Simulation summary

* CuPdP₂O₇ (C2), neutral vacancy on the O sublattice (VO) (site 1 of 4), supercell of 33 atoms: DFT-PBEsol (remark: not the ground state) average outward breathing displacement of the defect's nearest neighbours -0.282 angstrom, maximum displacement of a host atom from its unrelaxed position 0.649 angstrom
* CoRuY₂ (Fm-3m): DFT (r2SCAN) elastic stiffness constant C44 44.10 GPa, Voigt-Reuss-Hill Poisson ratio ν_VRH 0.292, longitudinal wave speed cL in a polycrystal 4.919 km/s, transverse elastic wave velocity in the polycrystal 2.666 km/s, Debye temperature from elastic constants 331.8 K
* Zn₂SrGe₂ (P4/nmm): DFT-PBEsol density of electronic states g(E) within roughly 0.2 eV on either side of the Fermi level 0.244 states/eV per atom
* (11-20) SnLa₂MgO₆ surface (R-3), t_film = 5.7 Å: DFT (r2SCAN) conduction band minimum below the vacuum level 2.8 eV
* Zn₃Co₂La₄ (P2/m): MACE-MPA-0 (machine-learned potential) bulk modulus K 46 GPa
* (100) TiHf₅N₅ surface (C2/m), t_film = 9.4 Å: PET-OMAD-S (machine-learned potential) surface energy per unit area 2.9 J/m^2
* ZrTaNbN (P4/nmm): hybrid DFT (HSE06) cell volume per atom 15 Å^3/atom
* InBi₃Sb₂Te₉, Sn-for-Sb substitution (SnSb) (site 2 of 2) in a sheet, 1 of 4 replaced: hybrid DFT (HSE06) (remark: doubtful) workfunction 5.2 eV